compound; symmetry; system; functional; result
yttrium scandium indium nitride (YSc2InN); No. 123; -0.75% uniaxial strain along [110]; PET-OMAD-S (machine-learned potential); "energy relative to the unstrained cell 0.739 meV/atom; uniaxial stress, positive in tension -1.666 GPa"
4H-GaSe; -; -2% uniaxial strain along [1-100]; PET-OMat-S+D3(BJ) (machine-learned potential); "energy relative to the unstrained cell 2.660 meV/atom; uniaxial stress, positive in tension -1.798 GPa"
wurtzite-derived Mg2N3Sb; No. 36; -2.4% uniaxial strain along [001]; r²SCAN; "energy relative to the unstrained cell 3.668 meV/atom; uniaxial stress, positive in tension -3.350 GPa"
KLi2S4Sb; No. 121; +1.5% shear strain between [110] and [001]; MACE-MPA-0 (machine-learned potential); "energy relative to the unstrained cell 0.253 meV/atom; shear stress 0.216 GPa"
HfO2; Pca21; -3% biaxial strain in the (001) plane, other dimensions held; PET-OMAD-S (machine-learned potential); "energy relative to the unstrained cell 37.04 meV/atom; mean in-plane stress, positive in tension -19.44 GPa"
ordered Si0.125Ge0.875; No. 115; -3% uniaxial strain along [110]; r²SCAN; "energy relative to the unstrained cell 6.808 meV/atom; uniaxial stress, positive in tension -3.169 GPa"
ordered Ge0.625Si0.375; No. 8; +2% biaxial strain in the (010) plane; Tersoff (force field); "energy relative to the unstrained cell 9.710 meV/atom; mean in-plane stress, positive in tension 3.477 GPa"
Ba5SSeTe3; No. 8; +3.6% shear strain between [001] and [010]; GGA-PBEsol; "energy relative to the unstrained cell 4.420 meV/atom; shear stress 1.029 GPa"